Simulation summary

BiAlO3 (Pbcm) | HSE06 | computed band gap: 4.02 eV
HgTlAs (Pnma) | r2SCAN+rVV10 | volume: 25.4 Å³ per atom
Ca9Si3Sb2 (I-4m2) | HSE06 | computed band gap: 1.20 eV
zinc metasilicate ilmenite | r2SCAN | magnetic moment: 0.00 μB per atom
RuIrP (F-43m) | r2SCAN | magnetic moment: 0.00 μB per atom
TiOF (P21/m) | r2SCAN+rVV10 | largest atomic moment: 0.56 μB | magnetisation: 0.00 T | lead of parallel spins over the best other order: -12 meV per magnetic atom
cubic cesium antimonide | r2SCAN+rVV10 | shear modulus: 5.8 GPa | Young's modulus: 15.1 GPa
TaNF (I4/mmm) | r2SCAN | volume: 13.5 Å³ per atom